Task: estimate the DFT-r2SCAN result for SnGe(PO4)2 (C2/m).
Answer: elastic constant C11 142 GPa, elastic constant C12 75.7 GPa, elastic constant C13 36.9 GPa, elastic constant C22 282 GPa, elastic constant C23 62.3 GPa and elastic constant C33 139 GPa

Q: What does DFT-r2SCAN give for HgNpGe2O8 (C2/m)?
A: The E_f is -1.87 eV/atom.

Q: What does DFT-r2SCAN give for Ca3Ga4Ge6 (C2/m)?
A: The nearest-neighbour Ge–Ge distance is 2.48 angstrom, the Ga–Ge nearest-neighbor distance is 2.50 angstrom, the Ca–Ge nearest-neighbor distance is 2.91 angstrom and the Ca–Ga nearest-neighbor distance is 3.05 angstrom.

Q: What does r²SCAN+U+rVV10 give for Cs3VCl7 (P4/mbm)?
A: The main component Vzz of the EFG tensor at V is 10.3 ×10²¹ V/m², the vanadium electric field gradient (EFG) asymmetry parameter is 0.01, the magnitude of the V quadrupole coupling constant is 12.9 MHz and the highest ν_NQR(V) is 2.77 MHz.

Task: estimate the r²SCAN+rVV10 shifted to the HSE06 gap result for BaSrMgSbAs (Cmc2_1).
Answer: theoretical absorption onset energy minus bandgap 0.14 eV, photon energy hν at the 10 per micron onset of direct absorption 2.05 eV, α_dir(589 nm) 12 per μm and ideal solar cell efficiency for a 0.5 μm thick absorber with direct absorption only 28.3 %

Q: What does DFT-r2SCAN give for SrPd3Bi2 (C2/m)?
A: The absorption cross section per unit volume of a small sphere in water from 400 to 700 nm is 20 μm²/μm³ and the absorption cross section per unit volume of a small sphere in water from 700 to 1350 nm is 7.0 μm²/μm³.

Task: estimate the DFT-r2SCAN result for SrPdF5 (C2/c).
Answer: VB1–VB2 splitting in the spin channel of the VBM 0.92 eV

Q: What does DFT-HSE06 give for CsUSe2 (R-3m)?
A: The theoretical bandgap is 0.66 eV.

Q: What does r²SCAN+rVV10 give for Au2SCl2 (P-1)?
A: The mean atoms-in-molecules (AIM) basin volume for Au is 20.9 Å^3, the mean atoms-in-molecules (AIM) basin volume for S is 18.1 Å^3 and the mean atoms-in-molecules (AIM) basin volume for Cl is 25.6 Å^3.

Task: estimate the DFT-r2SCAN result for Zr3TiMn8 (P1).
Answer: magnetic moment 0.00 μB/atom

Task: estimate the DFT-r2SCAN result for Y3As2P (P-3m1).
Answer: elastic constant C11 159 GPa, elastic constant C12 40.6 GPa, elastic constant C13 52.8 GPa, elastic constant C33 147 GPa, elastic constant C44 71.4 GPa and elastic constant C14 17.0 GPa

Task: estimate the DFT-r2SCAN result for Y2GaGe2 (P4/mbm).
Answer: nearest-neighbour Ge–Ge distance 2.50 angstrom, Ga–Ge nearest-neighbor distance 2.85 angstrom and Y–Ge nearest-neighbor distance 2.90 angstrom

Q: What does DFT-r2SCAN give for CsAgSiF6 (P312)?
A: The dE_g/dP is 11.0 meV/GPa, the theoretical band-gap deformation potential dE_g/d ln V is -0.25 eV, the theoretical aV (lowest direct gap) is -0.25 eV and the bulk modulus of elasticity is 22.8 GPa.

Task: estimate the r²SCAN+rVV10 result for BaGa2Sb2 (Pnma).
Answer: nearest-neighbour Ga–Ga distance 2.50 angstrom, Ga–Sb nearest-neighbor distance 2.66 angstrom and Ba–Ga nearest-neighbor distance 3.36 angstrom

Task: estimate the DFT-HSE06 result for Bi2PdZrO6 (C2).
Answer: theoretical bandgap 2.62 eV

Task: estimate the DFT-r2SCAN result for Sc14ZrTi (Amm2).
Answer: magnetic moment 0.46 μB/atom

Q: What does r²SCAN+rVV10 give for Ag2SnTe2Se (Cmc2_1)?
A: The effective mass of electrons along the crystallographic c axis is 0.051 m0, the electron m* (∥ b) is 0.076 m0 and the electron effective mass along a is 0.11 m0.

Q: What does r²SCAN + spin-orbit coupling give for AgSe2Cl (P2_1/c)?
A: The valence-band spin splitting is 0.00 meV, the valence-band spin-splitting coefficient α is 0.00 eV Å, the conduction-band spin splitting is 0.00 meV and the conduction-band spin-splitting coefficient α is 0.00 eV Å.

Q: What does r²SCAN+U+rVV10 give for Cs2CrI2Cl2 (Cmce)?
A: The theoretical direct gap Eg^dir is 1.81 eV and the theoretical Eg (with SOC) is 1.81 eV.

Task: estimate the DFT-r2SCAN result for Na2ZnSiO4 (Pc).
Answer: compression modulus 85 GPa

Q: What does DFT-r2SCAN give for PbEuTeO6 (P312)?
A: The Te–O nearest-neighbor distance is 1.95 angstrom, the Pb–O nearest-neighbor distance is 2.22 angstrom and the Eu–O nearest-neighbor distance is 2.47 angstrom.

Q: What does DFT-r2SCAN give for ScPt2Zn2Ga2 (R-3m)?
A: The 4s orbital population per Ga atom (occupied states) is 1.2, the centroid of the occupied Ga 4s PDOS (EF = 0) is -6.82 eV, the 4p orbital population per Ga atom (occupied states) is 2.4 and the centroid of the occupied Ga 4p PDOS (EF = 0) is -3.83 eV.

Task: estimate the r²SCAN+rVV10 result for AgIBr2 (C2/m).
Answer: density of states effective mass for electrons 0.74 m0, effective DOS Nc (T = 300 K) 1.6e+19 cm⁻³, energy distance from the lowest conduction band to the next 3.29 eV, mh 0.96 m0, hole density-of-states effective mass 2.5 m0 and NV (300 K) 9.7e+19 cm⁻³

Q: What does r²SCAN + spin-orbit coupling give for AgPtPS2 (Cmc2_1)?
A: The valence-band spin splitting is 0.00 meV, the valence-band spin-splitting coefficient α is 0.10 eV Å and the conduction-band spin splitting is 7 meV.

Q: What does DFT-r2SCAN give for Ag5SbSe5 (C2/m)?
A: The reflectivity (450 nm) is 38 %, the reflectivity (550 nm) is 37 %, the reflectivity (633 nm) is 35 % and the reflectivity (650 nm) is 35 %.

Q: What does DFT-r2SCAN give for Cu4InP10 (R3m)?
A: The E_f is -0.16 eV/atom.

Task: estimate the DFT-r2SCAN result for Sr2ZnSbO6 (I4/m).
Answer: volume magnetization μ0M 0.092 T and electron spin polarisation at εF -94 %

Task: estimate the DFT-r2SCAN result for 193Ir Mössbauer spectroscopy of Cr2IrC (R3m).
Answer: δIS (Ir, rel. to Ir metal) 0.62 mm/s

Q: What does DFT-r2SCAN give for CaMg2Al6O12 (P-6)?
A: The Al–O nearest-neighbor distance is 1.86 angstrom, the Mg–O nearest-neighbor distance is 2.09 angstrom and the Ca–O nearest-neighbor distance is 2.39 angstrom.

Q: What does r²SCAN+rVV10 give for Cs2AgLaBr6 (Fm-3m)?
A: The energy separation ΔE to the next valence band is 0.00 eV.

Task: estimate the DFT-r2SCAN result for YCuAuGe2 (I-4m2).
Answer: real part of the dielectric function at 633 nm -1.2 and imaginary part of the dielectric constant at a wavelength of 633 nm 15

Q: What does r²SCAN + spin-orbit coupling give for SnNbF7 (P21/m)?
A: The valence-band spin splitting is 0.00 meV, the valence-band spin-splitting coefficient α is 0.00 eV Å, the conduction-band spin splitting is 0.00 meV and the conduction-band spin-splitting coefficient α is 0.00 eV Å.